Calculated properties

Within PBE, PbSiC2 in P3m1 (remark: doubtful: the gap is so narrow that the bands may be inverted) is found to have a hole conductivity effective mass (directional harmonic mean) of 0.173 m0.